First-principles data

[GW (G₀W₀@PBE)] Co3V (Pm-3m): calculated band gap = 0.00 eV
[LDA] Hf3ZrO8 (P1): calculated band gap = 3.74 eV
[r²SCAN] Ti2RhPtZn2 (P-6m2): calculated band gap = 0.00 eV
[HSE06] SrCaO4 (C2): calculated band gap = 5.12 eV